Simulation summary

Compound	System	Theory	Remark	Total cross section for ionization by electron impact at 15 eV [Å²]	Total cross section for ionization by electron impact at 20 eV [Å²]	Total cross section for ionization by electron impact at 30 eV [Å²]	Total cross section for ionization by electron impact at 50 eV [Å²]	Total cross section for ionization by electron impact at 70 eV [Å²]	Total cross section for ionization by electron impact at 100 eV [Å²]
gaseous MgF2	name: magnesium difluoride	binary-encounter-Bethe (BEB) theory on G0W0 levels//ωB97X-D3(BJ)	not checked against measurements	0.170	1.16	2.60	4.03	4.57	4.76
gaseous GeF2(OH)2	name: difluorodihydroxygermane	binary-encounter-Bethe (BEB) theory on G0W0 levels//ωB97X-D3(BJ)	not checked against measurements	0.187	1.54	4.24	7.09	8.20	8.60
gaseous POF3	name: phosphoryl fluoride	binary-encounter-Bethe (BEB) theory on G0W0 levels//ωB97X-D3(BJ)	not checked against measurements	0.123	0.837	2.93	5.36	6.41	6.91